Q: What does r2SCAN give for YbCuP [P63/mmc]?
A: The mass density is 8.44 g/cm^3, the formation energy with respect to competing phases is -67 meV atom⁻¹, the cohesive energy (E_coh) is 4.15 eV/atom and the density of states at the Fermi level is 0.43 per eV per atom.

Q: What does HSE06 give for BaS [Pm-3m]?
A: The calculated band gap is 2.43 eV.
Measurements on BaS (Fm-3m) find a band gap of 3.78 eV.

Task: estimate the r2SCAN+D4 result for SbSCl7 [Fmm2, No. 42].
Answer: calculated direct gap E_g^dir 2.36 eV

Q: What does a learned potential, quasi-harmonic to first order, on a structure that the potential relaxed and DFT didn't give for Ga3ZnNiGd [Cmcm, No. 63]?
A: The MLIP-predicted CLTE at room temperature, averaged over the three axes is 14.4 10⁻⁶/K, the MLIP-predicted mean CLTE, 300 K to 1000 K is 14.9 10⁻⁶/K, the average Grüneisen parameter at room temperature from a machine-learning potential is 1.73, the thermal pressure coefficient at room temperature from a machine-learning potential is 4.05 MPa/K, the axial thermal expansivity along a at room temperature using a machine-learned force field is 14.9 10⁻⁶/K and the b-axis CTE at room temperature (ML potential) is 12.7 10⁻⁶/K.

Q: What does HSEsol give for Pd5K10Cl24 [P4mm, No. 99]?
A: The calculated direct gap E_g^dir is 1.74 eV, the mass density is 2.76 g/cm^3 and the formation energy with respect to competing phases is 7 meV atom⁻¹.

Task: estimate the HSE06 result for cubic perovskite cesium calcium fluoride [Pm-3m, No. 221].
Answer: calculated direct gap E_g^dir 9.35 eV

Q: What does HSE06 give for LiLaO2 [P21/c]?
A: The formation energy from the elements is -2.89 eV/atom.

Q: What does PBEsol give for NaC6 [P63/mmc, No. 194] (compare: mixture)?
A: The GGA-PBEsol atomic volume is 10.64 Å³/atom and the E_form at the PBEsol level is 0.014 eV/atom.

Task: estimate the r2SCAN result for BiLi3O4 [I4/mmm, No. 139].
Answer: formation energy with respect to competing phases 19 meV atom⁻¹

Q: What does r2SCANh give for MnF4 (manganese tetrafluoride) [I41md, No. 109]?
A: The calculated band gap is 3.47 eV.

Q: What does r2SCAN give for Zr2Al3C4 [P63/mmc]?
A: The bulk modulus is 201 GPa.
Measurements on Zr2Al3C4 (P63mc) find a bulk modulus of 195 GPa (ceramic).

Task: estimate the r2SCAN+rVV10 result for BiTe2Br4 [P-1, No. 2].
Answer: mass density 5.29 g/cm^3, formation energy with respect to competing phases 18 meV atom⁻¹ and cohesive energy (E_coh) 2.45 eV/atom